Crystal  Symmetry  System  Method  Remark  E_ads(dissociated H2, adjacent fragments, MLIP//MLIP) [eV]
Zr2NS  P63/mmc  (0001) surface  PET-MAD, on structures that it relaxed and DFT didn't  on (0001), next to Zr  -2.79